| formula | space group | case | theory | formation energy [eV] |
|---|---|---|---|---|
| ZnAl4GeN6 | Cm | neutral Zn-on-Al antisite (site 2 of 2), 36-atom cell, from the pure elements | r2SCAN | 4.7 |
| Zr2Ti3NbN6 | Pmm2, no. 25 | neutral Ti-on-Zr antisite defect (Ti_Zr) (site 2 of 2), 48-atom simulation cell, with respect to the elemental phases | SevenNet-l3i5 (machine-learned potential) | -0.3 |